Computed values

According to optB88-vdW//rev-vdW-DF2, the reaction MoCp(CO)2(NO)* → Mo(cyclo[CCHCHCHCH])(CO)2(NO)* + H* on Mo(110) (remark: this method puts whole depositions too far uphill; a ligand is bound by another atom than usual) has an energy of reaction with all species adsorbed separately of -0.10 eV.

At the rev-vdW-DF2//r²SCAN+rVV10 level, the reaction SiH2(g) → SiH2* (addition to dangling bonds; the Si atom bridges the two sites) at the two atoms of one dimer (bare Si and bare Si) on clean Si(001)-2×1 (2.36 nm² cell) (remark: not checked against measurements; a structure isn't fully relaxed) shows an E_rxn (product vs. separated reactants) of -3.29 eV.

At the optB88-vdW//rev-vdW-DF2 level, the elementary step HCOOH* → HCOO* + H* on Cl-covered Rh(111) with 6.0 preadsorbed Cl atoms per nm² (1.01 nm² cell) (remark: not checked against measurements) shows an energy of reaction with all species adsorbed separately of -0.16 eV.

At the rev-vdW-DF2//r²SCAN+rVV10 level, the etch step *WF + *F → WF2(g) (the W is an adatom, and takes F from the terrace) on W(110) with 0.9 F/nm² on the terrace (1.13 nm² cell) (remark: not checked against measurements) shows an energy of reaction to the adsorbed products, desorption energy not included of -0.23 eV.

At the RPBE//r²SCAN+rVV10 level, the reaction AlMe3 → AlMe2* + Me* (AlMe3 = trimethylaluminium) on bare TiN(100) (1.16 nm² cell) (remark: not checked against measurements) shows a ΔE, separated reactants → adsorbed products of 0.66 eV.

According to r²SCAN+rVV10, the reaction Ru(EtCp)(NC4H4) → C11H12NRu* + H* (by C-H scission; Ru(EtCp)(NC4H4) = (ethylcyclopentadienyl)(pyrrolyl)ruthenium) at a full inhibitor layer of aniline (bound by aniline → C6H6N* + ½ H2; 1.9 per nm²) on pristine Ru(0001) (1.57 nm² cell) (remark: not checked against measurements; a spectator ligand has slipped on or left its metal; no path to this product was searched; the inhibitors move aside, over an unknown barrier) has a ΔE, separated reactants → adsorbed products of -1.86 eV.

According to RPBE//rev-vdW-DF2, the reaction SiHI3* → SiHI2* + I* on Si-terminated MnP-type RhSi(011) (axes b < a < c) (remark: not checked against measurements) has an energy of reaction with all species adsorbed separately of -1.56 eV.

At the ωB97M-V//r²SCAN+rVV10 level, the reaction SiMe3(NMe2) → SiMe3* + NMe2* (opening one of the surface's Si-O bonds; SiMe3(NMe2) = (dimethylamino)trimethylsilane) on α-cristobalite SiO2(101) surface with 4.9 Si-H groups per nm² (1.63 nm² cell) (remark: not checked against measurements) shows a ΔE, separated reactants → adsorbed products of 0.68 eV.

According to optB88-vdW//rev-vdW-DF2, the surface reaction CH3C(CH)O* + O* ⟶ CH3C(C)O* + OH* on the Cu(111) slab (remark: not checked against measurements) has an energy of reaction with all species adsorbed separately of 0.29 eV.

At the r²SCAN+rVV10//rev-vdW-DF2 level, the reaction IrF4* → IrF3* + F* on Ir(111) (remark: this method puts whole depositions too far uphill) shows an energy of reaction with all species adsorbed separately of -0.58 eV.

According to RPBE//rev-vdW-DF2, the reaction AlH(CH3)Cl* → AlHCl* + CH3* on Al-terminated Al3Ti(110) (remark: this method puts whole depositions too far uphill) has an energy of reaction with all species adsorbed separately of 0.34 eV.

According to rev-vdW-DF2, the decomposition of adsorbed cyclo[CH(SiH)CHCHCHCH] to adsorbed cyclo[CH(Si)CHCHCHCH] and adsorbed H on Si-terminated tetragonal MoSi2(112) (remark: not checked against measurements; the surface itself rearranges) has an energy of reaction with all species adsorbed separately of -0.13 eV.

According to rev-vdW-DF2, the elementary step Mo(NH)I* + H* → Mo(NH)* + HI* on β-Mo2N(001) with mixed Mo/N termination (remark: this method puts whole depositions too far uphill; the program warned about an electronic state) has an energy of reaction with all species adsorbed separately of 2.62 eV.

At the r²SCAN+rVV10 level, the reaction C (second layer) + Si (top layer) → C (top layer) + Si (second layer) (direct exchange between the top two layers; the two bonded atoms swap places directly, with no adatom or vacancy to help) on hydrogen-terminated Si(001)-2×1 surface, in-plane strain +3.0% (positive = tensile) (2.51 nm² cell) (remark: not checked against measurements) shows a reaction energy of -0.67 eV.

At the optB88-vdW//rev-vdW-DF2 level, the reaction cyclo[CH(Si)CHCHCHCH]* → (Cp)* + Si* on Si-terminated CoSi2(111) (remark: not checked against measurements) shows an energy of reaction with all species adsorbed separately of 0.31 eV.

At the r²SCAN+rVV10 level, the reaction O-H* + Ru(acac)2(CO)2 → O-Ru(acac)(CO)2* + Hacac (Ru(acac)2(CO)2 = bis(acetylacetonato)dicarbonylruthenium) on Cu2O(100) with a bridging OH density of 5.6 nm⁻², as a model of the native oxide on Cu (1.43 nm² cell) (remark: not checked against measurements) shows a ΔE, separated reactants → adsorbed products of -0.91 eV, a reaction energy including product desorption, relative to the separated reactants of 0.50 eV and a gaseous product desorption energy of 1.41 eV.

According to r²SCAN+rVV10//rev-vdW-DF2, the reaction Ti(N(CH3)2)2Cl* + AlH3Cl* → TiH(N(CH3)2)2Cl* + AlH2Cl* on Al-terminated γ-TiAl(110) (remark: this method puts whole depositions too far uphill; a bond is so stretched that an adsorbate may be little more than its pieces; the slab's lower magnetic state isn't used) has an energy of reaction with all species adsorbed separately of -0.19 eV.

At the RPBE//rev-vdW-DF2 level, the elementary step *AlH2(Me-amd) → *AlH2 + *Me-amd on the Al/Ir termination of IrAl(110) (Me-amd: N,N'-dimethylacetamidinate) (remark: this method puts whole depositions too far uphill; a bond is so stretched that an adsorbate may be little more than its pieces) shows an energy of reaction with all species adsorbed separately of 1.49 eV.

According to r²SCAN+rVV10//rev-vdW-DF2, SiH2* dissociation to SiH* + H* at the (0001) surface of cobalt (remark: not checked against measurements) has an energy of reaction with all species adsorbed separately of -0.18 eV.

According to rev-vdW-DF2, the reaction Ti(N(CH3)2)(Cp)* → Ti(N(CH3)2)* + (Cp)* on Si/Ti-terminated C54-TiSi2(131) (axes a < b < c) (remark: this method puts whole depositions too far uphill) has an energy of reaction with all species adsorbed separately of 0.88 eV.

According to rev-vdW-DF2, the reaction AlH(N(CH3)2)2* → AlH(N(CH3)2)* + N(CH3)2* on Al/Ni-terminated NiAl(110) (remark: this method puts whole depositions too far uphill) has an energy of reaction with all species adsorbed separately of 0.74 eV.

According to HSE06-D3(BJ)//r²SCAN+rVV10, the reaction [C2H5O]* + MoCl5 → Cl* + [C2H5O]MoCl4 at a full inhibitor layer of ethanol (bound by EtOH + OH* → C2H5O* + H2O; 5.9 per nm²) on a-HfO2 with a surface OH coverage of 6.7 per nm² (1.19 nm² cell) (remark: not checked against measurements; one patch of a glass that a learned potential made) has a ΔE, separated reactants → adsorbed products of -1.60 eV and a reaction energy including product desorption, relative to the separated reactants of -0.66 eV.

At the rev-vdW-DF2//r²SCAN+rVV10 level, the etch step *Sr + *OH + HCl(g) + H2O(g) → *Sr-Cl + H2O(g) + H2O(g) (HCl turning OH into H2O, with H2O as the proton's relay, with its Cl going to Sr) on hydroxylated tetragonal SrTiO3(001), SrO-ended, with 3.3 OH that bridge two Sr and 3.3 lattice OH per nm² (1.21 nm² cell) (remark: not checked against measurements; the surface is metastable, as it has a lower form) shows a reaction energy at infinite separation of both reactants and products of -1.02 eV.

At the HSE06-D3(BJ)//r²SCAN+rVV10 level, the reaction MoCl5 → MoCl4* + Cl* at a full inhibitor layer of acetic acid (bound by AcOH + OH* → C2H3O2* + H2O; 4.5 per nm²), less one molecule per cell, on hydroxylated monoclinic ZrO2 (-111) surface with a bridging OH density of 4.5 nm⁻² (1.33 nm² cell) (remark: not checked against measurements) shows a ΔE, separated reactants → adsorbed products of -1.02 eV.

At the rev-vdW-DF2 level, dissociation of adsorbed CH2OH into HCHO* and H* on Al-terminated Al3Ta(110) (remark: not checked against measurements) shows an energy of reaction with all species adsorbed separately of 0.01 eV.

According to RPBE//rev-vdW-DF2, Al(CH3)3Cl* + CoCl* → Al(CH3)2Cl* + Co(CH3)Cl* on CoAl(110) (Al/Co termination) (remark: this method puts whole depositions too far uphill; the program warned about an electronic state) has an energy of reaction with all species adsorbed separately of -0.03 eV.

At the RPBE//rev-vdW-DF2 level, the reaction of adsorbed H2 with adsorbed Cl to give adsorbed HCl and adsorbed H on Si-terminated PtSi(011) (lattice constants b < a < c) (remark: not checked against measurements) shows an energy of reaction with all species adsorbed separately of 0.74 eV.

According to optB88-vdW//rev-vdW-DF2, dissociation of adsorbed SiBr2I2 into SiBr2I* and I* on Si-terminated NbSi2(10-12) (remark: not checked against measurements) has an energy of reaction with all species adsorbed separately of -1.58 eV.

According to rev-vdW-DF2, the reaction NiCp(NO)* → Ni(Cp)* + NO* on Si-terminated NiSi2(111) (remark: this method puts whole depositions too far uphill; the surface itself rearranges) has an energy of reaction with all species adsorbed separately of -0.44 eV.

According to rev-vdW-DF2//r²SCAN+rVV10, the reaction O-[C3H9Si]* + HfCl4 → O-HfCl3* + [C3H9Si]Cl at a full inhibitor layer of (dimethylamino)trimethylsilane (bound by SiMe3(NMe2) + H* → SiC3H9* + C2H7N; 3.4 per nm²) on a-TiO2 with a surface OH coverage of 4.1 per nm² (1.46 nm² cell) (remark: not checked against measurements; includes a rearrangement of the surface; one patch of a glass that a learned potential made) has a ΔE, separated reactants → adsorbed products of -0.98 eV.

At the r²SCAN+rVV10 level, the reaction Si-C + NH3 → Si-NH2 + H-C of one molecule with one Si-C bond in amorphous hydrogenated silicon carbonitride (a-SiCN:H) containing 39 at.% hydrogen (Si36N22C28H54 model) (at one 1.96 Å bond picked for a low transition state, with the attacked Si bonded to 1 N and 3 C, and the leaving C to 1 H and 3 Si at angles of 102°, 111° and 121° to the bond) (remark: this method missed its lab check on reaction energies; the glass is a bond-switching model) shows a product-state energy with the free molecule plus empty glass as the zero of energy (negative = more stable) of -0.86 eV.

According to rev-vdW-DF2//r²SCAN+rVV10, the reaction [C6H5S]* + HfCl4 → Cl* + [C6H5S]HfCl3 at a full inhibitor layer of benzenethiol (bound by PhSH + NH2* → C6H5S* + NH3; 3.4 per nm²), less one molecule per cell, on a-Si3N4 with an areal density of 4.3 per nm² for NH2 and 4.3 per nm² for NH (1.16 nm² cell) (remark: not checked against measurements; its edge-sharing tetrahedra may be unusually reactive; one patch of a glass that a learned potential made; the slab has a lower form) has a ΔE, separated reactants → adsorbed products of -0.68 eV and a reaction energy including product desorption, relative to the separated reactants of 0.60 eV.